Computed values

Crystal  Symmetry  Method  Atomic volume [Å3/atom]
Mg₄Pt₂Ga₃  C2/m, #12  MACE-MPA-0 (machine-learned potential)  18.2
Ru₂PtCuAl₂  P4/mmm, #123  DFT (PBEsol)  13.3
VTa2Si2  P4/mbm  MACE-MPA-0 (machine-learned potential)  14.6
ScAlGe  Cmcm, #63  PET-MAD-S 1.6 (machine-learned potential)  17.9